## ZrSiC2 in P63mc, #186
vdW-DF2 results
ΔHf: -0.11 eV atom⁻¹

## PtAu4 in I4/m, #87
r²SCAN results
volume per atom: 17.0 Å3/atom